Within r2SCAN meta-GGA, S as a dilute alloying solute in IrO₂ (space group P4₂/mnm) (remark: it replaces O) is found to have an E_sol at the solubility limit of 1.77 eV and a volume change of 9.3 Å³ per solute atom.
Within r2SCAN meta-GGA, Si as a dilute alloying solute in ZrRhSn (space group P6̄2c) (remark: it replaces Sn) is found to have an E_sol at the solubility limit of 0.62 eV and a volume change of -7.7 Å³ per solute atom.
Within r2SCAN meta-GGA, Au as a dilute alloying solute in ThPtGa (space group P6̄2m) (remark: it replaces Ga) is found to have an E_sol at the solubility limit of -0.06 eV and a volume change of 1.8 Å³ per solute atom.
S as a dilute alloying solute in HfNi₄P₂ (space group P4₂/mnm) was studied in r2SCAN meta-GGA (remark: it replaces P), where its E_sol at the solubility limit equals 0.82 eV and its volume change equals 0.3 Å³ per solute atom.
Al as a dilute alloying solute in isoferroplatinum (FePt₃) was studied in r2SCAN meta-GGA (remark: it replaces Fe), where its E_sol at the solubility limit equals -0.01 eV and its volume change equals 0.3 Å³ per solute atom.
Ir as a dilute alloying solute in anti-CdI2-type Ti₂O was studied in r2SCAN meta-GGA (remark: it replaces Ti), where its E_sol at the solubility limit equals 2.24 eV and its volume change equals 3.5 Å³ per solute atom.
Dilute germanium-site boron in CrSi2-type TaGe₂ was studied in r2SCAN meta-GGA, where its E_sol at the solubility limit equals 2.71 eV and its volume change equals -8.0 Å³ per solute atom.
Within r2SCAN meta-GGA, Sb as a dilute alloying solute in ZrPdCuSi₂ (space group I4̄m2) (remark: it replaces Si) is found to have an E_sol at the solubility limit of 1.36 eV and a volume change of 11.8 Å³ per solute atom.